Computed values

As measured, CuAl2 (I4/mcm) has a resistivity of 6 μΩ cm.
Q: What does r2SCAN give for fluorite-type CuAl2?
A: The room-temperature resistivity is 4.0 μΩ·cm.

Q: What does r2SCAN, of the electrons alone give for orthorhombic ScSeCl (Pmmn)?
A: The linear birefringence is 0.676 and the refractive index (RI) is 2.347.

Task: estimate the rev-vdW-DF2 result for hexagonal TiAs (P6_3/mmc).
Answer: D_calc 5.94 g/cc, formation energy with respect to competing phases -119 meV atom⁻¹ and N(E_F) 0.45 per eV per atom

Q: What does r2SCAN+rVV10 give for infinite-layer SrFeO2 (P4/mmm)?
A: The m_e* is 0.34 m0.

Task: estimate the r2SCAN result for orthorhombic Pt3Ge2 (Cmcm).
Answer: hyperbolic bandwidth 0.00 eV, C* (CIE L*C*h) 4, CIELAB lightness 78, a* (CIE 1976 L*a*b*) 2, b* component in CIE L*a*b* color space 4 and lowest plasma energy E_p over electric-field directions 4.48 eV

Task: estimate the r2SCAN result for LiBrCl2 (R-3m).
Answer: magnetization M 0.00 Bohr magnetons per atom

Task: estimate the r2SCAN result for orthorhombic Y2(SO4)3 (C222).
Answer: static dielectric constant 7.0

Q: What does r2SCAN give for hexagonal NaPO3NH3 (P6_3)?
A: The heat of formation is -1.53 eV atom⁻¹.

Task: estimate the Boltzmann equation in r2SCAN result for orthorhombic NdAgTe2 (P2_12_12) (temperature: 300).
Answer: r2SCAN direction-averaged lattice thermal conductivity κ_L at 300 K 0.64 W/mK, lattice thermal conductivity along the least conductive direction at 300 K (BTE, r2SCAN) 0.63 W/mK, ratio of κ_L in the most conductive direction to that in the least conductive at 300 K (Boltzmann transport, r²SCAN) 1.04, r2SCAN Boltzmann-equation mean phonon linewidth relative to frequency at 300 K 6.9 % and wave-like tunneling fraction of the lattice thermal conductivity at 300 K from the Boltzmann transport equation with r2SCAN 37 %

Q: What does r2SCAN+rVV10 give for NaLiZnCl4 (Pc)?
A: The mean atomic volume is 25.1 Å³/atom.

Task: estimate the r2SCAN+rVV10 with independent particles and r2SCAN+rVV10's gap, where absorption reaches 1 per μm result for monoclinic Cs2SiTe3 (C2/m) (remark: by direct transitions alone, 0.56 eV above the indirect gap).
Answer: absorption onset (α = 1 μm⁻¹) 1.90 eV

Q: What does r2SCAN give for FrAlSi2O6 (C2221)?
A: The magnetization M is 0.00 Bohr magnetons per atom.

Q: What does r2SCAN give for tetragonal Ca3In10Sb2Te (P4/mmm)?
A: The mean atomic volume is 28.3 Å³/atom.

Task: estimate the r2SCAN result for LaLuAu4Cd2 (P4/mmm).
Answer: mean atomic volume 21.6 Å³/atom

Q: What does r2SCAN give for hexagonal DyGaO3 (P6_3cm)?
A: The hydrostatic piezoelectric charge coefficient is 0.0 pC/N, the algebraically smallest principal piezoelectric strain constant under a polar-axis field is -0.3 pC/N, the maximum shear-mode piezoelectric charge coefficient is 0.8 pC/N and the maximum thickness-shear electromechanical coupling coefficient k² is 0.1 %.

As measured, Na2SiO3 (Cmc21) has a refractive index of 1.52 (298 K, solid).
Q: What does HSE06, on the structure from r2SCAN+rVV10, of the electrons alone, at long wavelengths give for orthorhombic Na2SiO3 (Cmc2_1)?
A: The HSE06 refractive index is 1.510 and the HSE06 birefringence is 0.016.

Q: What does HSE06 give for tetragonal NaAcPo2 (I4_1/amd)?
A: The calculated E_g (direct) is 2.10 eV, the D_calc is 6.99 g/cc and the formation energy with respect to competing phases is 15 meV atom⁻¹.

Task: estimate the r2SCAN result for orthorhombic Lu3Ni2Ir4B3 (C222).
Answer: degree of current spin polarization (negative when minority-spin dominated) 0.0 %, smallest unscreened plasma frequency for any polarisation direction 2.09 eV, maximum plasma frequency over all directions 3.18 eV, electron mean free path–resistivity product λρ_0 21.3 10⁻¹⁶ Ω m², product of bulk resistivity and mean free path along the most favourable axis 14.3 10⁻¹⁶ Ω m² and resistivity–mean free path product along the least favorable axis 31.3 10⁻¹⁶ Ω m²

Task: estimate the r2SCAN, from the optical spectrum result for hexagonal Ca2MgAl3 (P6_3/mmc).
Answer: intraband plasma frequency 4.77 eV

Q: What does r2SCAN give for tetragonal TbMnN2 (P4/mmm)?
A: The mean atomic volume is 12.0 Å³/atom.

Q: What does PBE give for hexagonal Sr2ZnP2 (P-6m2)?
A: The calculated VBM–CBM gap is 0.00 eV.

Task: estimate the r2SCAN result for monoclinic AgCuO2 (C2/m).
Answer: calculated VBM–CBM gap 0.00 eV

Q: What does PBEsol give for hexagonal BaCu (P6_3/mmc) (compare: elements)?
A: The V_0 (PBEsol) is 33.46 Å³/atom and the E_form at the PBEsol level is -0.035 eV atom⁻¹.

Q: What does r2SCAN give for orthorhombic CaCu3Zn2 (Amm2)?
A: The heat of formation is -0.19 eV atom⁻¹.